| Formula | Symmetry | System | Functional | Remark | Isotropic ¹¹⁵In hyperfine coupling a [MHz] | Axial ¹¹⁵In hyperfine coupling b (A∥ = a + 2b) [MHz] |
|---|---|---|---|---|---|---|
| bixbyite In2O3 | Ia-3 | Zr on In's site next to interstitial O, charge 0, spin 1/2, on the In site with 6 O at a mean 2.19 Å, about C1 symmetry, nucleus: In with 6 O at 2.10 to 2.23 Å, 2.1 Å from the atom with the most spin | DD-PBE0 on HSE06 geometries | this charge is never the stable one; the isotropic part lacks core polarization | -64.9 | -1.72 |